DFT results

With Boltzmann equation in r²SCAN, with Rb's mass set to 23, we obtain for RbPaO3 [Pm-3m] (temperature: 300, mass of: Rb, mass: 23.0) an orientation-averaged phonon thermal conductivity at 300 K from the Boltzmann transport equation using r²SCAN and a modified mass for one element of 9.79 W/(m·K), a lattice thermal conductivity along the most conductive direction at 300 K (BTE, r2SCAN, atomic mass of one element changed) of 9.79 W/(m·K), a r2SCAN BTE phonon thermal conductivity κ_ph in the direction of poorest heat conduction at 300 K, with one element assigned a different mass of 9.79 W/(m·K), a ratio of maximum to minimum directional lattice thermal conductivity at 300 K from the Boltzmann transport equation with r2SCAN and an altered atomic mass for one element of 1.00, an orientationally averaged lattice thermal conductivity κ_l at 300 K with monoisotopic elements and mass substitution on one species (Peierls–Boltzmann equation, r2SCAN) of 9.81 W/(m·K) and an average frequency-normalised phonon broadening at 300 K from Boltzmann transport in r2SCAN with a modified mass for one element of 1.56 %. With Boltzmann equation in r²SCAN, with N's mass set to 2, we obtain for ZnGa2GeN4 [I-42m, #121] (temperature: 300, mass of: N, mass: 2.0) an orientation-averaged phonon thermal conductivity at 300 K from the Boltzmann transport equation using r²SCAN and a modified mass for one element of 121.24 W/(m·K), a lattice thermal conductivity along the most conductive direction at 300 K (BTE, r2SCAN, atomic mass of one element changed) of 129.07 W/(m·K), a r2SCAN BTE phonon thermal conductivity κ_ph in the direction of poorest heat conduction at 300 K, with one element assigned a different mass of 117.33 W/(m·K), a ratio of maximum to minimum directional lattice thermal conductivity at 300 K from the Boltzmann transport equation with r2SCAN and an altered atomic mass for one element of 1.10, an orientationally averaged lattice thermal conductivity κ_l at 300 K with monoisotopic elements and mass substitution on one species (Peierls–Boltzmann equation, r2SCAN) of 157.39 W/(m·K) and an average frequency-normalised phonon broadening at 300 K from Boltzmann transport in r2SCAN with a modified mass for one element of 0.20 %. Calculations on chalcopyrite ZnSiAs2 [I-42d, #122] (temperature: 300, mass of: Si, mass: 65.4) with Boltzmann equation in r²SCAN+rVV10, with Si's mass set to 65.4 yield an orientation-averaged phonon thermal conductivity at 300 K from the Boltzmann transport equation using r²SCAN and a modified mass for one element of 22.85 W/(m·K), a lattice thermal conductivity along the most conductive direction at 300 K (BTE, r2SCAN, atomic mass of one element changed) of 23.03 W/(m·K), a r2SCAN BTE phonon thermal conductivity κ_ph in the direction of poorest heat conduction at 300 K, with one element assigned a different mass of 22.48 W/(m·K), a ratio of maximum to minimum directional lattice thermal conductivity at 300 K from the Boltzmann transport equation with r2SCAN and an altered atomic mass for one element of 1.02, an orientationally averaged lattice thermal conductivity κ_l at 300 K with monoisotopic elements and mass substitution on one species (Peierls–Boltzmann equation, r2SCAN) of 23.39 W/(m·K) and an average frequency-normalised phonon broadening at 300 K from Boltzmann transport in r2SCAN with a modified mass for one element of 0.57 %. Calculations on LiAuGa2Te4 (lithium gold gallium telluride) [I-42m, #121] (temperature: 300, mass of: Au, mass: 107.9) with Boltzmann equation in r²SCAN+rVV10, with Au's mass set to 107.9 yield an orientation-averaged phonon thermal conductivity at 300 K from the Boltzmann transport equation using r²SCAN and a modified mass for one element of 0.98 W/(m·K), a lattice thermal conductivity along the most conductive direction at 300 K (BTE, r2SCAN, atomic mass of one element changed) of 1.19 W/(m·K), a r2SCAN BTE phonon thermal conductivity κ_ph in the direction of poorest heat conduction at 300 K, with one element assigned a different mass of 0.58 W/(m·K), a ratio of maximum to minimum directional lattice thermal conductivity at 300 K from the Boltzmann transport equation with r2SCAN and an altered atomic mass for one element of 2.05, an orientationally averaged lattice thermal conductivity κ_l at 300 K with monoisotopic elements and mass substitution on one species (Peierls–Boltzmann equation, r2SCAN) of 0.99 W/(m·K) and an average frequency-normalised phonon broadening at 300 K from Boltzmann transport in r2SCAN with a modified mass for one element of 4.82 %. Calculations on rutile SnO2 (temperature: 300, mass of: Sn, mass: 72.6) with Boltzmann equation in r²SCAN, with Sn's mass set to 72.6 yield an orientation-averaged phonon thermal conductivity at 300 K from the Boltzmann transport equation using r²SCAN and a modified mass for one element of 49.95 W/(m·K), a lattice thermal conductivity along the most conductive direction at 300 K (BTE, r2SCAN, atomic mass of one element changed) of 65.11 W/(m·K), a r2SCAN BTE phonon thermal conductivity κ_ph in the direction of poorest heat conduction at 300 K, with one element assigned a different mass of 42.38 W/(m·K), a ratio of maximum to minimum directional lattice thermal conductivity at 300 K from the Boltzmann transport equation with r2SCAN and an altered atomic mass for one element of 1.54, an orientationally averaged lattice thermal conductivity κ_l at 300 K with monoisotopic elements and mass substitution on one species (Peierls–Boltzmann equation, r2SCAN) of 51.92 W/(m·K) and an average frequency-normalised phonon broadening at 300 K from Boltzmann transport in r2SCAN with a modified mass for one element of 0.68 %. Calculations on B3 BeSe (temperature: 300, mass of: Be, mass: 24.3) with Boltzmann equation in r²SCAN+rVV10, with Be's mass set to 24.3 yield an orientation-averaged phonon thermal conductivity at 300 K from the Boltzmann transport equation using r²SCAN and a modified mass for one element of 67.40 W/(m·K), a lattice thermal conductivity along the most conductive direction at 300 K (BTE, r2SCAN, atomic mass of one element changed) of 67.40 W/(m·K), a r2SCAN BTE phonon thermal conductivity κ_ph in the direction of poorest heat conduction at 300 K, with one element assigned a different mass of 67.40 W/(m·K), a ratio of maximum to minimum directional lattice thermal conductivity at 300 K from the Boltzmann transport equation with r2SCAN and an altered atomic mass for one element of 1.00, an orientationally averaged lattice thermal conductivity κ_l at 300 K with monoisotopic elements and mass substitution on one species (Peierls–Boltzmann equation, r2SCAN) of 79.26 W/(m·K) and an average frequency-normalised phonon broadening at 300 K from Boltzmann transport in r2SCAN with a modified mass for one element of 0.35 %. With Boltzmann equation in r²SCAN, with Y's mass set to 157.2, we obtain for GdYAl2O6 (gadolinium yttrium aluminum oxide) [Pmn21, #31] (temperature: 300, mass of: Y, mass: 157.2) (remark: without scattering by spins) an orientation-averaged phonon thermal conductivity at 300 K from the Boltzmann transport equation using r²SCAN and a modified mass for one element of 10.07 W/(m·K), a lattice thermal conductivity along the most conductive direction at 300 K (BTE, r2SCAN, atomic mass of one element changed) of 10.95 W/(m·K), a r2SCAN BTE phonon thermal conductivity κ_ph in the direction of poorest heat conduction at 300 K, with one element assigned a different mass of 8.46 W/(m·K), a ratio of maximum to minimum directional lattice thermal conductivity at 300 K from the Boltzmann transport equation with r2SCAN and an altered atomic mass for one element of 1.29, an orientationally averaged lattice thermal conductivity κ_l at 300 K with monoisotopic elements and mass substitution on one species (Peierls–Boltzmann equation, r2SCAN) of 10.14 W/(m·K) and a lattice thermal conductivity along the a axis at 300 K from the Boltzmann transport equation in r2SCAN with the atomic mass of one element changed of 10.95 W/(m·K). Calculations on CsRbCdSnTe4 [Fdd2, #43] (temperature: 300, mass of: Rb, mass: 132.9) with Boltzmann equation in r²SCAN+rVV10, with Rb's mass set to 132.9 yield an orientation-averaged phonon thermal conductivity at 300 K from the Boltzmann transport equation using r²SCAN and a modified mass for one element of 0.25 W/(m·K), a lattice thermal conductivity along the most conductive direction at 300 K (BTE, r2SCAN, atomic mass of one element changed) of 0.37 W/(m·K), a r2SCAN BTE phonon thermal conductivity κ_ph in the direction of poorest heat conduction at 300 K, with one element assigned a different mass of 0.19 W/(m·K), a ratio of maximum to minimum directional lattice thermal conductivity at 300 K from the Boltzmann transport equation with r2SCAN and an altered atomic mass for one element of 1.98, an orientationally averaged lattice thermal conductivity κ_l at 300 K with monoisotopic elements and mass substitution on one species (Peierls–Boltzmann equation, r2SCAN) of 0.25 W/(m·K) and an average frequency-normalised phonon broadening at 300 K from Boltzmann transport in r2SCAN with a modified mass for one element of 5.75 %. With Boltzmann equation in r²SCAN, with Ir's mass set to 102.9, we obtain for ZnIr2Se4 (zinc iridium selenide) [Fd-3m, #227] (temperature: 300, mass of: Ir, mass: 102.9) an orientation-averaged phonon thermal conductivity at 300 K from the Boltzmann transport equation using r²SCAN and a modified mass for one element of 16.04 W/(m·K), a lattice thermal conductivity along the most conductive direction at 300 K (BTE, r2SCAN, atomic mass of one element changed) of 16.04 W/(m·K), a r2SCAN BTE phonon thermal conductivity κ_ph in the direction of poorest heat conduction at 300 K, with one element assigned a different mass of 16.04 W/(m·K), a ratio of maximum to minimum directional lattice thermal conductivity at 300 K from the Boltzmann transport equation with r2SCAN and an altered atomic mass for one element of 1.00, an orientationally averaged lattice thermal conductivity κ_l at 300 K with monoisotopic elements and mass substitution on one species (Peierls–Boltzmann equation, r2SCAN) of 16.43 W/(m·K) and an average frequency-normalised phonon broadening at 300 K from Boltzmann transport in r2SCAN with a modified mass for one element of 0.82 %. Calculations on Pt3SeS2 [P42/mmc, #131] (temperature: 300, mass of: Pt, mass: 106.4) with Boltzmann equation in r²SCAN, with Pt's mass set to 106.4 yield an orientation-averaged phonon thermal conductivity at 300 K from the Boltzmann transport equation using r²SCAN and a modified mass for one element of 46.46 W/(m·K), a lattice thermal conductivity along the most conductive direction at 300 K (BTE, r2SCAN, atomic mass of one element changed) of 53.21 W/(m·K), a r2SCAN BTE phonon thermal conductivity κ_ph in the direction of poorest heat conduction at 300 K, with one element assigned a different mass of 32.94 W/(m·K), a ratio of maximum to minimum directional lattice thermal conductivity at 300 K from the Boltzmann transport equation with r2SCAN and an altered atomic mass for one element of 1.62, an orientationally averaged lattice thermal conductivity κ_l at 300 K with monoisotopic elements and mass substitution on one species (Peierls–Boltzmann equation, r2SCAN) of 47.44 W/(m·K) and an average frequency-normalised phonon broadening at 300 K from Boltzmann transport in r2SCAN with a modified mass for one element of 0.34 %. Calculations on LiNbMoS4 (lithium niobium molybdenum sulfide) [P2/m, #10] (temperature: 300, mass of: Li, mass: 1.0) with Boltzmann equation in r²SCAN+rVV10, with Li's mass set to 1 yield an orientation-averaged phonon thermal conductivity at 300 K from the Boltzmann transport equation using r²SCAN and a modified mass for one element of 32.86 W/(m·K), a lattice thermal conductivity along the most conductive direction at 300 K (BTE, r2SCAN, atomic mass of one element changed) of 49.45 W/(m·K), a r2SCAN BTE phonon thermal conductivity κ_ph in the direction of poorest heat conduction at 300 K, with one element assigned a different mass of 3.19 W/(m·K), a ratio of maximum to minimum directional lattice thermal conductivity at 300 K from the Boltzmann transport equation with r2SCAN and an altered atomic mass for one element of 15.52, an orientationally averaged lattice thermal conductivity κ_l at 300 K with monoisotopic elements and mass substitution on one species (Peierls–Boltzmann equation, r2SCAN) of 35.14 W/(m·K) and an average frequency-normalised phonon broadening at 300 K from Boltzmann transport in r2SCAN with a modified mass for one element of 0.75 %. Calculations on ZnB2O4 [I-4, #82] (temperature: 300, mass of: Zn, mass: 10.8) with Boltzmann equation in r²SCAN, with Zn's mass set to 10.8 yield an orientation-averaged phonon thermal conductivity at 300 K from the Boltzmann transport equation using r²SCAN and a modified mass for one element of 56.25 W/(m·K), a lattice thermal conductivity along the most conductive direction at 300 K (BTE, r2SCAN, atomic mass of one element changed) of 56.44 W/(m·K), a r2SCAN BTE phonon thermal conductivity κ_ph in the direction of poorest heat conduction at 300 K, with one element assigned a different mass of 55.86 W/(m·K), a ratio of maximum to minimum directional lattice thermal conductivity at 300 K from the Boltzmann transport equation with r2SCAN and an altered atomic mass for one element of 1.01, an orientationally averaged lattice thermal conductivity κ_l at 300 K with monoisotopic elements and mass substitution on one species (Peierls–Boltzmann equation, r2SCAN) of 57.30 W/(m·K) and an average frequency-normalised phonon broadening at 300 K from Boltzmann transport in r2SCAN with a modified mass for one element of 0.58 %. Calculations on delafossite CuAlO2 [R-3m, #166] (temperature: 300, mass of: Cu, mass: 27.0) with Boltzmann equation in r²SCAN, with Cu's mass set to 27 yield an orientation-averaged phonon thermal conductivity at 300 K from the Boltzmann transport equation using r²SCAN and a modified mass for one element of 66.58 W/(m·K), a lattice thermal conductivity along the most conductive direction at 300 K (BTE, r2SCAN, atomic mass of one element changed) of 81.81 W/(m·K), a r2SCAN BTE phonon thermal conductivity κ_ph in the direction of poorest heat conduction at 300 K, with one element assigned a different mass of 58.96 W/(m·K), a ratio of maximum to minimum directional lattice thermal conductivity at 300 K from the Boltzmann transport equation with r2SCAN and an altered atomic mass for one element of 1.39, an orientationally averaged lattice thermal conductivity κ_l at 300 K with monoisotopic elements and mass substitution on one species (Peierls–Boltzmann equation, r2SCAN) of 67.13 W/(m·K) and an average frequency-normalised phonon broadening at 300 K from Boltzmann transport in r2SCAN with a modified mass for one element of 1.44 %. Calculations on cubic BaSnO3 [Pm-3m, #221] (temperature: 300, grain: 20, mass of: O, mass: 4.0) with Boltzmann equation in r²SCAN, with O's mass set to 4 yield an orientation-averaged phonon thermal conductivity at 300 K from the Boltzmann transport equation using r²SCAN and a modified mass for one element of 14.60 W/(m·K), a lattice thermal conductivity along the most conductive direction at 300 K (BTE, r2SCAN, atomic mass of one element changed) of 14.60 W/(m·K), a r2SCAN BTE phonon thermal conductivity κ_ph in the direction of poorest heat conduction at 300 K, with one element assigned a different mass of 14.60 W/(m·K), a ratio of maximum to minimum directional lattice thermal conductivity at 300 K from the Boltzmann transport equation with r2SCAN and an altered atomic mass for one element of 1.00, an orientationally averaged lattice thermal conductivity κ_l at 300 K with monoisotopic elements and mass substitution on one species (Peierls–Boltzmann equation, r2SCAN) of 15.32 W/(m·K) and an average frequency-normalised phonon broadening at 300 K from Boltzmann transport in r2SCAN with a modified mass for one element of 2.11 %. With Boltzmann equation in r²SCAN+rVV10, with Si's mass set to 118.7, we obtain for Nb2SiTe4 [P21/c, #14] (temperature: 300, mass of: Si, mass: 118.7) an orientation-averaged phonon thermal conductivity at 300 K from the Boltzmann transport equation using r²SCAN and a modified mass for one element of 9.88 W/(m·K), a lattice thermal conductivity along the most conductive direction at 300 K (BTE, r2SCAN, atomic mass of one element changed) of 14.94 W/(m·K), a r2SCAN BTE phonon thermal conductivity κ_ph in the direction of poorest heat conduction at 300 K, with one element assigned a different mass of 1.55 W/(m·K), a ratio of maximum to minimum directional lattice thermal conductivity at 300 K from the Boltzmann transport equation with r2SCAN and an altered atomic mass for one element of 9.61, an orientationally averaged lattice thermal conductivity κ_l at 300 K with monoisotopic elements and mass substitution on one species (Peierls–Boltzmann equation, r2SCAN) of 10.05 W/(m·K) and an average frequency-normalised phonon broadening at 300 K from Boltzmann transport in r2SCAN with a modified mass for one element of 0.85 %. Calculations on Tl2Sr2Pb2Mg3Ge4S16 [I-42d, #122] (temperature: 300, mass of: Tl, mass: 39.1) with Boltzmann equation in r²SCAN, with Tl's mass set to 39.1 yield an orientation-averaged phonon thermal conductivity at 300 K from the Boltzmann transport equation using r²SCAN and a modified mass for one element of 0.54 W/(m·K), a lattice thermal conductivity along the most conductive direction at 300 K (BTE, r2SCAN, atomic mass of one element changed) of 0.55 W/(m·K), a r2SCAN BTE phonon thermal conductivity κ_ph in the direction of poorest heat conduction at 300 K, with one element assigned a different mass of 0.50 W/(m·K), a ratio of maximum to minimum directional lattice thermal conductivity at 300 K from the Boltzmann transport equation with r2SCAN and an altered atomic mass for one element of 1.10, an orientationally averaged lattice thermal conductivity κ_l at 300 K with monoisotopic elements and mass substitution on one species (Peierls–Boltzmann equation, r2SCAN) of 0.54 W/(m·K) and an average frequency-normalised phonon broadening at 300 K from Boltzmann transport in r2SCAN with a modified mass for one element of 4.39 %. With Boltzmann equation in r²SCAN, with Lu's mass set to 157.2, we obtain for LuAlO3 (lutetium aluminum oxide) [Pnma, #62] (temperature: 300, mass of: Lu, mass: 157.2) an orientation-averaged phonon thermal conductivity at 300 K from the Boltzmann transport equation using r²SCAN and a modified mass for one element of 11.34 W/(m·K), a lattice thermal conductivity along the most conductive direction at 300 K (BTE, r2SCAN, atomic mass of one element changed) of 11.95 W/(m·K), a r2SCAN BTE phonon thermal conductivity κ_ph in the direction of poorest heat conduction at 300 K, with one element assigned a different mass of 10.50 W/(m·K), a ratio of maximum to minimum directional lattice thermal conductivity at 300 K from the Boltzmann transport equation with r2SCAN and an altered atomic mass for one element of 1.14, an orientationally averaged lattice thermal conductivity κ_l at 300 K with monoisotopic elements and mass substitution on one species (Peierls–Boltzmann equation, r2SCAN) of 11.37 W/(m·K) and an average frequency-normalised phonon broadening at 300 K from Boltzmann transport in r2SCAN with a modified mass for one element of 1.42 %. Calculations on sulvanite-type Cu3VTe4 (temperature: 300, mass of: V, mass: 180.9) with Boltzmann equation in r²SCAN, with V's mass set to 180.9 yield an orientation-averaged phonon thermal conductivity at 300 K from the Boltzmann transport equation using r²SCAN and a modified mass for one element of 5.80 W/(m·K), a lattice thermal conductivity along the most conductive direction at 300 K (BTE, r2SCAN, atomic mass of one element changed) of 5.80 W/(m·K), a r2SCAN BTE phonon thermal conductivity κ_ph in the direction of poorest heat conduction at 300 K, with one element assigned a different mass of 5.80 W/(m·K), a ratio of maximum to minimum directional lattice thermal conductivity at 300 K from the Boltzmann transport equation with r2SCAN and an altered atomic mass for one element of 1.00, an orientationally averaged lattice thermal conductivity κ_l at 300 K with monoisotopic elements and mass substitution on one species (Peierls–Boltzmann equation, r2SCAN) of 5.87 W/(m·K) and an average frequency-normalised phonon broadening at 300 K from Boltzmann transport in r2SCAN with a modified mass for one element of 1.09 %. With Boltzmann equation in r²SCAN, with N's mass set to 31, we obtain for ZrW2N4 (zirconium tungsten nitride) [Pbcn, #60] (temperature: 300, mass of: N, mass: 31.0) an orientation-averaged phonon thermal conductivity at 300 K from the Boltzmann transport equation using r²SCAN and a modified mass for one element of 18.26 W/(m·K), a lattice thermal conductivity along the most conductive direction at 300 K (BTE, r2SCAN, atomic mass of one element changed) of 25.73 W/(m·K), a r2SCAN BTE phonon thermal conductivity κ_ph in the direction of poorest heat conduction at 300 K, with one element assigned a different mass of 7.85 W/(m·K), a ratio of maximum to minimum directional lattice thermal conductivity at 300 K from the Boltzmann transport equation with r2SCAN and an altered atomic mass for one element of 3.28, an orientationally averaged lattice thermal conductivity κ_l at 300 K with monoisotopic elements and mass substitution on one species (Peierls–Boltzmann equation, r2SCAN) of 18.93 W/(m·K) and an average frequency-normalised phonon broadening at 300 K from Boltzmann transport in r2SCAN with a modified mass for one element of 0.36 %. With Boltzmann equation in r²SCAN, with S's mass set to 127.6, we obtain for ordered BeSe0.5S0.5 [I-42d, #122] (temperature: 300, mass of: S, mass: 127.6) an orientation-averaged phonon thermal conductivity at 300 K from the Boltzmann transport equation using r²SCAN and a modified mass for one element of 56.85 W/(m·K), a lattice thermal conductivity along the most conductive direction at 300 K (BTE, r2SCAN, atomic mass of one element changed) of 60.05 W/(m·K), a r2SCAN BTE phonon thermal conductivity κ_ph in the direction of poorest heat conduction at 300 K, with one element assigned a different mass of 55.24 W/(m·K), a ratio of maximum to minimum directional lattice thermal conductivity at 300 K from the Boltzmann transport equation with r2SCAN and an altered atomic mass for one element of 1.09, an orientationally averaged lattice thermal conductivity κ_l at 300 K with monoisotopic elements and mass substitution on one species (Peierls–Boltzmann equation, r2SCAN) of 73.18 W/(m·K) and an average frequency-normalised phonon broadening at 300 K from Boltzmann transport in r2SCAN with a modified mass for one element of 0.40 %. Calculations on NdBiTeO6 [P212121, #19] (temperature: 300, mass of: Nd, mass: 45.0) with Boltzmann equation in r²SCAN, with Nd's mass set to 45 yield an orientation-averaged phonon thermal conductivity at 300 K from the Boltzmann transport equation using r²SCAN and a modified mass for one element of 1.85 W/(m·K), a lattice thermal conductivity along the most conductive direction at 300 K (BTE, r2SCAN, atomic mass of one element changed) of 1.88 W/(m·K), a r2SCAN BTE phonon thermal conductivity κ_ph in the direction of poorest heat conduction at 300 K, with one element assigned a different mass of 1.79 W/(m·K), a ratio of maximum to minimum directional lattice thermal conductivity at 300 K from the Boltzmann transport equation with r2SCAN and an altered atomic mass for one element of 1.05, an orientationally averaged lattice thermal conductivity κ_l at 300 K with monoisotopic elements and mass substitution on one species (Peierls–Boltzmann equation, r2SCAN) of 1.86 W/(m·K) and an average frequency-normalised phonon broadening at 300 K from Boltzmann transport in r2SCAN with a modified mass for one element of 2.57 %. Calculations on BaPb3Dy2Ta2O12 [P21, #4] (temperature: 300, mass of: Ba, mass: 87.6) with Boltzmann equation in r²SCAN, with Ba's mass set to 87.6 yield an orientation-averaged phonon thermal conductivity at 300 K from the Boltzmann transport equation using r²SCAN and a modified mass for one element of 1.06 W/(m·K), a lattice thermal conductivity along the most conductive direction at 300 K (BTE, r2SCAN, atomic mass of one element changed) of 1.18 W/(m·K), a r2SCAN BTE phonon thermal conductivity κ_ph in the direction of poorest heat conduction at 300 K, with one element assigned a different mass of 0.97 W/(m·K), a ratio of maximum to minimum directional lattice thermal conductivity at 300 K from the Boltzmann transport equation with r2SCAN and an altered atomic mass for one element of 1.22, an orientationally averaged lattice thermal conductivity κ_l at 300 K with monoisotopic elements and mass substitution on one species (Peierls–Boltzmann equation, r2SCAN) of 1.07 W/(m·K) and an average frequency-normalised phonon broadening at 300 K from Boltzmann transport in r2SCAN with a modified mass for one element of 5.18 %. Calculations on double perovskite La2MgGeO6 (temperature: 300, mass of: O, mass: 4.0) with Boltzmann equation in r²SCAN, with O's mass set to 4 yield an orientation-averaged phonon thermal conductivity at 300 K from the Boltzmann transport equation using r²SCAN and a modified mass for one element of 6.59 W/(m·K), a lattice thermal conductivity along the most conductive direction at 300 K (BTE, r2SCAN, atomic mass of one element changed) of 7.83 W/(m·K), a r2SCAN BTE phonon thermal conductivity κ_ph in the direction of poorest heat conduction at 300 K, with one element assigned a different mass of 5.96 W/(m·K), a ratio of maximum to minimum directional lattice thermal conductivity at 300 K from the Boltzmann transport equation with r2SCAN and an altered atomic mass for one element of 1.31, an orientationally averaged lattice thermal conductivity κ_l at 300 K with monoisotopic elements and mass substitution on one species (Peierls–Boltzmann equation, r2SCAN) of 6.66 W/(m·K) and an average frequency-normalised phonon broadening at 300 K from Boltzmann transport in r2SCAN with a modified mass for one element of 2.24 %. With Boltzmann equation in r²SCAN+rVV10, with Ta's mass set to 51, we obtain for TaIrGe (tantalum iridium germanide) [F-43m, #216] (temperature: 300, grain: 20, mass of: Ta, mass: 51.0) an orientation-averaged phonon thermal conductivity at 300 K from the Boltzmann transport equation using r²SCAN and a modified mass for one element of 45.42 W/(m·K), a lattice thermal conductivity along the most conductive direction at 300 K (BTE, r2SCAN, atomic mass of one element changed) of 45.42 W/(m·K), a r2SCAN BTE phonon thermal conductivity κ_ph in the direction of poorest heat conduction at 300 K, with one element assigned a different mass of 45.42 W/(m·K), a ratio of maximum to minimum directional lattice thermal conductivity at 300 K from the Boltzmann transport equation with r2SCAN and an altered atomic mass for one element of 1.00, an orientationally averaged lattice thermal conductivity κ_l at 300 K with monoisotopic elements and mass substitution on one species (Peierls–Boltzmann equation, r2SCAN) of 46.51 W/(m·K) and an average frequency-normalised phonon broadening at 300 K from Boltzmann transport in r2SCAN with a modified mass for one element of 0.33 %. Calculations on Al2Rh4O9 [P321] (temperature: 300, mass of: Al, mass: 102.9) with Boltzmann equation in r²SCAN, with Al's mass set to 102.9 yield an orientation-averaged phonon thermal conductivity at 300 K from the Boltzmann transport equation using r²SCAN and a modified mass for one element of 17.04 W/(m·K), a lattice thermal conductivity along the most conductive direction at 300 K (BTE, r2SCAN, atomic mass of one element changed) of 18.36 W/(m·K), a r2SCAN BTE phonon thermal conductivity κ_ph in the direction of poorest heat conduction at 300 K, with one element assigned a different mass of 16.39 W/(m·K), a ratio of maximum to minimum directional lattice thermal conductivity at 300 K from the Boltzmann transport equation with r2SCAN and an altered atomic mass for one element of 1.12, an orientationally averaged lattice thermal conductivity κ_l at 300 K with monoisotopic elements and mass substitution on one species (Peierls–Boltzmann equation, r2SCAN) of 17.09 W/(m·K) and an average frequency-normalised phonon broadening at 300 K from Boltzmann transport in r2SCAN with a modified mass for one element of 1.00 %. With Boltzmann equation in r²SCAN, with Bi's mass set to 121.8, we obtain for half-Heusler YNiBi (temperature: 300, mass of: Bi, mass: 121.8) an orientation-averaged phonon thermal conductivity at 300 K from the Boltzmann transport equation using r²SCAN and a modified mass for one element of 10.35 W/(m·K), a lattice thermal conductivity along the most conductive direction at 300 K (BTE, r2SCAN, atomic mass of one element changed) of 10.35 W/(m·K), a r2SCAN BTE phonon thermal conductivity κ_ph in the direction of poorest heat conduction at 300 K, with one element assigned a different mass of 10.35 W/(m·K), a ratio of maximum to minimum directional lattice thermal conductivity at 300 K from the Boltzmann transport equation with r2SCAN and an altered atomic mass for one element of 1.00, an orientationally averaged lattice thermal conductivity κ_l at 300 K with monoisotopic elements and mass substitution on one species (Peierls–Boltzmann equation, r2SCAN) of 10.60 W/(m·K) and an average frequency-normalised phonon broadening at 300 K from Boltzmann transport in r2SCAN with a modified mass for one element of 0.70 %. Calculations on Sr2Bi2O5 [Pnma] (temperature: 300, mass of: Bi, mass: 72.6) with Boltzmann equation in r²SCAN, with Bi's mass set to 72.6 yield an orientation-averaged phonon thermal conductivity at 300 K from the Boltzmann transport equation using r²SCAN and a modified mass for one element of 3.23 W/(m·K), a lattice thermal conductivity along the most conductive direction at 300 K (BTE, r2SCAN, atomic mass of one element changed) of 4.20 W/(m·K), a r2SCAN BTE phonon thermal conductivity κ_ph in the direction of poorest heat conduction at 300 K, with one element assigned a different mass of 1.85 W/(m·K), a ratio of maximum to minimum directional lattice thermal conductivity at 300 K from the Boltzmann transport equation with r2SCAN and an altered atomic mass for one element of 2.27, an orientationally averaged lattice thermal conductivity κ_l at 300 K with monoisotopic elements and mass substitution on one species (Peierls–Boltzmann equation, r2SCAN) of 3.24 W/(m·K) and an average frequency-normalised phonon broadening at 300 K from Boltzmann transport in r2SCAN with a modified mass for one element of 2.80 %. Calculations on MnGeO4 [Cmmm, #65] (temperature: 300, mass of: Mn, mass: 28.1) with Boltzmann equation in r²SCAN, with Mn's mass set to 28.1 (remark: without scattering by spins) yield an orientation-averaged phonon thermal conductivity at 300 K from the Boltzmann transport equation using r²SCAN and a modified mass for one element of 45.40 W/(m·K), a lattice thermal conductivity along the most conductive direction at 300 K (BTE, r2SCAN, atomic mass of one element changed) of 64.07 W/(m·K), a r2SCAN BTE phonon thermal conductivity κ_ph in the direction of poorest heat conduction at 300 K, with one element assigned a different mass of 32.53 W/(m·K), a ratio of maximum to minimum directional lattice thermal conductivity at 300 K from the Boltzmann transport equation with r2SCAN and an altered atomic mass for one element of 1.97, an orientationally averaged lattice thermal conductivity κ_l at 300 K with monoisotopic elements and mass substitution on one species (Peierls–Boltzmann equation, r2SCAN) of 47.21 W/(m·K) and a lattice thermal conductivity along the a axis at 300 K from the Boltzmann transport equation in r2SCAN with the atomic mass of one element changed of 39.61 W/(m·K). With Boltzmann equation in r²SCAN, with Ag's mass set to 23, we obtain for Sr2AgCd2V3O12 [I41/acd, #142] (temperature: 300, mass of: Ag, mass: 23.0) an orientation-averaged phonon thermal conductivity at 300 K from the Boltzmann transport equation using r²SCAN and a modified mass for one element of 1.31 W/(m·K), a lattice thermal conductivity along the most conductive direction at 300 K (BTE, r2SCAN, atomic mass of one element changed) of 1.39 W/(m·K), a r2SCAN BTE phonon thermal conductivity κ_ph in the direction of poorest heat conduction at 300 K, with one element assigned a different mass of 1.27 W/(m·K), a ratio of maximum to minimum directional lattice thermal conductivity at 300 K from the Boltzmann transport equation with r2SCAN and an altered atomic mass for one element of 1.09, an orientationally averaged lattice thermal conductivity κ_l at 300 K with monoisotopic elements and mass substitution on one species (Peierls–Boltzmann equation, r2SCAN) of 1.31 W/(m·K) and an average frequency-normalised phonon broadening at 300 K from Boltzmann transport in r2SCAN with a modified mass for one element of 6.80 %. Calculations on Ac2O3 (actinium oxide) [P-3m1, #164] (temperature: 300, mass of: O, mass: 4.0) with Boltzmann equation in r²SCAN, with O's mass set to 4 yield an orientation-averaged phonon thermal conductivity at 300 K from the Boltzmann transport equation using r²SCAN and a modified mass for one element of 5.95 W/(m·K), a lattice thermal conductivity along the most conductive direction at 300 K (BTE, r2SCAN, atomic mass of one element changed) of 6.27 W/(m·K), a r2SCAN BTE phonon thermal conductivity κ_ph in the direction of poorest heat conduction at 300 K, with one element assigned a different mass of 5.31 W/(m·K), a ratio of maximum to minimum directional lattice thermal conductivity at 300 K from the Boltzmann transport equation with r2SCAN and an altered atomic mass for one element of 1.18, an orientationally averaged lattice thermal conductivity κ_l at 300 K with monoisotopic elements and mass substitution on one species (Peierls–Boltzmann equation, r2SCAN) of 5.95 W/(m·K) and an average frequency-normalised phonon broadening at 300 K from Boltzmann transport in r2SCAN with a modified mass for one element of 2.90 %. Calculations on lithium niobite (LiNbO2) (temperature: 300, mass of: Li, mass: 1.0) with Boltzmann equation in r²SCAN, with Li's mass set to 1 yield an orientation-averaged phonon thermal conductivity at 300 K from the Boltzmann transport equation using r²SCAN and a modified mass for one element of 60.33 W/(m·K), a lattice thermal conductivity along the most conductive direction at 300 K (BTE, r2SCAN, atomic mass of one element changed) of 82.27 W/(m·K), a r2SCAN BTE phonon thermal conductivity κ_ph in the direction of poorest heat conduction at 300 K, with one element assigned a different mass of 16.44 W/(m·K), a ratio of maximum to minimum directional lattice thermal conductivity at 300 K from the Boltzmann transport equation with r2SCAN and an altered atomic mass for one element of 5.00, an orientationally averaged lattice thermal conductivity κ_l at 300 K with monoisotopic elements and mass substitution on one species (Peierls–Boltzmann equation, r2SCAN) of 60.44 W/(m·K) and an average frequency-normalised phonon broadening at 300 K from Boltzmann transport in r2SCAN with a modified mass for one element of 0.91 %. Calculations on Ba2Pr3As4Br [R-3m, #166] (temperature: 300, mass of: Ba, mass: 173.0) with Boltzmann equation in r²SCAN+rVV10, with Ba's mass set to 173 (remark: without scattering by electrons) yield an orientation-averaged phonon thermal conductivity at 300 K from the Boltzmann transport equation using r²SCAN and a modified mass for one element of 3.51 W/(m·K), a lattice thermal conductivity along the most conductive direction at 300 K (BTE, r2SCAN, atomic mass of one element changed) of 4.24 W/(m·K), a r2SCAN BTE phonon thermal conductivity κ_ph in the direction of poorest heat conduction at 300 K, with one element assigned a different mass of 2.05 W/(m·K), a ratio of maximum to minimum directional lattice thermal conductivity at 300 K from the Boltzmann transport equation with r2SCAN and an altered atomic mass for one element of 2.07, an orientationally averaged lattice thermal conductivity κ_l at 300 K with monoisotopic elements and mass substitution on one species (Peierls–Boltzmann equation, r2SCAN) of 3.53 W/(m·K) and a lattice thermal conductivity along the a axis at 300 K from the Boltzmann transport equation in r2SCAN with the atomic mass of one element changed of 4.24 W/(m·K).